First-principles data

With LAK on r2SCAN geometries, we obtain for an O atom (bonded to 4 Zn; 3.38 Å from the defect) at an O vacancy holding one H (charge -1; as H on metal; the missing O was bonded to 4 Zn; nearest metals Zn at 1.8 Å, Zn at 1.8 Å, Zn at 2.0 Å, Zn at 2.2 Å and Ga at 3.1 Å) in amorphous GaZnO_x (Ga/Zn = 1/2) (remark: such values missed their lab check; a learned potential made the glass; it may ionize in a larger cell; metals trap two of the electrons, and in HSE06 such forms are almost never as stable as charge +1) an electric quadrupole coupling constant C_Q of the O-17 nucleus of -3.23 MHz.
With transition-state theory on rev-vdW-DF2//r2SCAN+rVV10, we obtain for the reaction PH3(g) → PH2* + H* (dissociative adsorption; PH2 goes to the In atom and H to the As atom) at a threefold atom at the trench's edge and the dimer atom that it bears (bare In and bare As) on clean (001) surface of InAs in the β2(2×4) structure (2.96 nm² cell) (remark: r2SCAN+rVV10 missed its lab check on barriers) a log10 r (r in s⁻¹ per free site), from the gas phase at 1 Torr and 400 °C of -2.2, a log10 r (r in s⁻¹ per free site), from the gas phase at 1 Torr and 550 °C of -1.3, a log10 r (r in s⁻¹ per free site), from the gas phase at 1 Torr and 700 °C of -0.6, a log₁₀ of the first-order rate constant for reaction from the adsorbed state, in s⁻¹, at 400 °C of 4.0, a log₁₀ of the first-order rate constant for reaction from the adsorbed state, in s⁻¹, at 550 °C of 5.4 and a log₁₀ of the first-order rate constant for reaction from the adsorbed state, in s⁻¹, at 700 °C of 6.5.
Calculations on gaseous Ti(C6H6NO)2(OtBu)2 (C6H6NO has SMILES [O-]Cc1ccccn1) (from the crystal with space group P21/c, 8 formula units per primitive cell) with rev-vdW-DF2 yield a permanent electric dipole moment (μ) of 6.30 D, a mean bond length ⟨d(Ti–O)⟩ of 1.882 Å and a mean bond length ⟨d(Ti–N)⟩ of 2.294 Å.
Calculations on Al(N(CH3)2) adsorbed on Al/Cu-terminated θ-CuAl2(101) with rev-vdW-DF2 yield a total net Bader charge summed over the adsorbate atoms of -0.06 e, a change in work function due to adsorption of one adsorbate per 1.41 nm² of -0.65 eV and an ω$_{max}$ of the adsorbate (harmonic) of 2993 1/cm.
With r2SCAN on HSE06 geometries, we obtain for a Ca-on-Al substitution neighboring a C-on-Al substitution in alpha-aluminum oxide (space group No. 167) (charge -1, spin 1/2, about C1 symmetry, nucleus: O with 3 Al at 1.78 to 1.85 Å, 2.48 Å from the atom with the most spin) (remark: in a test radical the isotropic part was over 25% off the all-electron value) an isotropic ¹⁷O hyperfine constant A$_{iso}$ of -17.7 MHz and an axial component of the ¹⁷O hyperfine tensor, (A∥ − A$_{iso}$)/2 of -5.00 MHz.
Calculations on solid Fe(C12H28N2)Cl2 (C12H28N2 has SMILES CN(CCN(C)C(C)(C)C)C(C)(C)C) (molecular crystal, space group C2/c, 2 formula units per primitive cell) with rev-vdW-DF2 yield a mean bond length ⟨d(Fe–Cl)⟩ of 2.244 Å, a mean bond length ⟨d(Fe–N)⟩ of 2.183 Å, a minimum intermolecular Cl–H distance of 2.76 Å, a minimum intermolecular H–H distance of 2.24 Å, a minimum intermolecular Cl–C distance of 3.48 Å and a minimum intermolecular Fe–C distance of 4.28 Å.
Calculations on silicon on the gallium site near the interface of SiO$_2$ on polar-face GaN (3.3 Å into the GaN from interface 1, the Ga face, (0001), of GaN against SiO2) with HISS (remark: one site in one model; shallow levels aren't counted) yield an equilibrium trap charge state with the Fermi level at E$_v$ of GaN of 1 e and a lowest-energy charge state with the Fermi level at the GaN CBM of 0.00 e.
With rev-vdW-DF2, we obtain for *SiBrI → *SiI + *Br on Mo$_5$Si$_3$(110) (Si-terminated) (remark: this method missed its lab check) a barrier height from the adsorbed reactant to the transition state of 0.58 eV.
With hybrid DFT (HSE06), we obtain for a N-on-O substitution neighboring an Ag-on-Zn substitution in zinc(II) oxide (ZnO) (charge +3, spin 1/2, about Cs symmetry, nucleus: O with 4 Zn at 1.98 to 2.01 Å, 4.82 Å from the atom with the most spin) an isotropic ¹⁷O hyperfine constant A$_{iso}$ of 6.71 MHz, an axial component of the ¹⁷O hyperfine tensor, (A∥ − A$_{iso}$)/2 of 2.40 MHz, a C$_Q$(¹⁷O) of 0.99 MHz, an asymmetry parameter of the electric-field-gradient (EFG) tensor of 0.33, a Voronoi atomic spin population ρ of -0.015 electrons and a s-orbital spin population in the atom's PAW sphere of -0.001 electrons.
Calculations on Ir(acac)3 adsorbed on Ir(211) precovered with 1.1 acac per nm² (1.82 nm² cell, acac: acetylacetonate) with optB88-vdW//rev-vdW-DF2 (remark: the same calculation in rev-vdW-DF2 missed its lab check on clean surfaces) yield a chemisorption or physisorption energy (negative if bound) of -2.91 eV and a change in E$_{ads}$ with respect to the pristine surface (positive = less strongly bound) of 0.41 eV.
With DFT (r2SCAN), we obtain for Ta substituting for Al at the Σ9 (221)[1-10] symmetric tilt grain boundary in CsCl-type NiAl (substituting for Al 2.2 Å from the boundary plane, one solute atom per 0.74 nm²) (remark: not checked against measurements) an E$_{seg}$ relative to a substitutional site in bulk NiAl (negative if bound) of -0.79 eV.
Calculations on a B-on-O substitution in magnesia (MgO) (neutral, 3 unpaired electrons, 1e20 defects/cm³) with r2SCAN + T-matrix and Boltzmann transport (remark: this method missed its lab check; leaves out scattering by the defect's spin or reorientation) yield a κ$_{lat}$ at 300 K with the defects modeled as pure mass disorder of 53.4 W/mK and a phonon thermal conductivity at 300 K with defect-induced force-constant changes but no mass difference of 45.8 W/mK.